Simulation summary

LiGeBiSe$_3$ [P3m1, #156]
functional: HSE06
density: 6.109 g/cc
⟨d$_{NN}$⟩: 2.789 angstrom
lattice parameter along the a axis: 4.049 angstrom
c: 10.06 angstrom
average nearest-neighbor distance at the 6-coordinate Se site: 2.882 angstrom